Calculated properties

With r2SCAN+rVV10, we obtain for the (001) surface of Rb3BAs2 (C2/c) (ending in Rb over As) an empty surface states below conduction bottom of 0.33 eV and a tensile surface stress averaged over directions of 0.2 N/m.
With DD-RSH-CAM, we obtain for Mg-site Li (Li_Mg) in Mg3Se2S (Cc) (site 4a at 0.02 0.42 0.01) (remark: further charges may be stable) a transition level above valence band (+1/0) of 0.56 eV, a transition level below conduction band (+1/0) of 4.25 eV, a transition level above valence band (0/-1) of 1.31 eV and a transition level below conduction band (0/-1) of 3.50 eV.
Calculations on O-site F (F_O) in anti-K2NiF4-type Ca4Bi2O with DD-RSH-CAM yield a transition level above valence band (+1/0) of 1.55 eV and a transition level below conduction band (+1/0) of 0.00 eV.
Calculations on a N antisite on the Zn site (N_Zn) in Zn3WN4 (Pmn2_1) (site 4b at 0.25 0.33 0.5, in equilibrium with the phases into which the crystal would decompose) with r2SCAN with HSE06 band edges yield a formation energy with Fermi level in mid gap of 6.15 eV.
With r2SCAN with HSE06 band edges, we obtain for O-site N (N_O) in LiAlSi2O6 (C2/c) (site 8f at 0.11 0.42 0.14, in the growth that favours it most) (remark: further charges may be stable) a formation energy with Fermi level in mid gap of 1.69 eV.
With r2SCAN+rVV10, we obtain for the SrAgBi(10-10) surface (P6_3/mmc) (terminated by Ag (out of AgBi), with Bi (out of AgBi) and 2 Sr beneath) a work function of 3.57 eV.
Calculations on samarium nickelate (Pnma) with DFT-r2SCAN yield a formation energy of -2.49 eV/atom.
With DFT-r2SCAN, we obtain for the strontium germanate(110) surface (Pm-3m) (terminated by a half-occupied layer of O, with SrGeO beneath) an outer atoms move out from slab middle (O) of -0.06 Å.
Calculations on S-site F (F_S) in Cu2ZnSiTeS3 (Cm) (site 2a at 0.86 0 0.71) with DD-RSH-CAM yield a transition level above valence band (+1/-1) of 1.42 eV and a transition level below conduction band (+1/-1) of 0.74 eV.
With DFT-r2SCAN, we obtain for the Al5C3N(0001) surface (P6_3/mmc) (AlN-terminated, with Al beneath, from the bulk band edges) an ionization potential of 4.76 eV.
Calculations on the Y4AuAl12(100) surface (Im-3m) (terminated by a half-occupied layer of Al, with Y4Al2 beneath and, on the other side, terminated by a half-occupied layer of Al, with AuAl8 beneath) with DFT-r2SCAN yield a mean surface energy of 1.31 J/m² and a mean tensile surface stress averaged over directions of 2.0 N/m.
With r2SCAN+rVV10 with HSE06 band edges, we obtain for I-site O (O_I) in Na2PbI4 (Cmmm) (site 4g at 0.24 0 0, in the growth that favours it most) (remark: further charges may be stable) a formation energy with Fermi level in mid gap of 1.22 eV.